First-principles data

Formula & Space group & Method & Remark & Formation energy [eV per atom] \\
\hline
ZrTaPt$_8$ & Cmmm & WC & doubtful: it includes the strain energy of another functional's geometry & -0.38 \\
ordered LuAs0.125P0.375Sb0.5 & #139 & PBEsol+SOC & - & -1.19 \\
Ca3Mg6Sb2PAs3 & P31m & r²SCAN & - & -1.03 \\
Cu2HgSnSSe3 & #38 & SCAN & doubtful: it includes the strain energy of another functional's geometry & -0.25 \\
ZnPb$_3$Se$_2$Te$_2$ & Cmmm & GGA-PBEsol & - & -0.36 \\
CsNa$_2$VSe$_4$ & I-42m & HSE & - & -1.08 \\
NaLi$_2$AcSb$_2$ & P-3m1 & mBEEF & - & -0.91 \\
HfTa$_2$S$_2$Se$_4$ & P3m1 & DFT-LDA & doubtful: it includes the strain energy of another functional's geometry & -1.04 \\
Cs2LuInI6 & P4/mmm & HSE & doubtful: it includes the strain energy of another functional's geometry & -1.39 \\
C$_4$H$_6$N$_4$O$_3$Se$_2$ & P-1 & HSE06+D3(BJ) & - & -0.12 \\
SnPb$_2$STe$_2$ & C2/m & HSE & doubtful: it includes the strain energy of another functional's geometry & -0.39 \\
WC-type zirconium monotelluride & - & HSE & - & -1.10 \\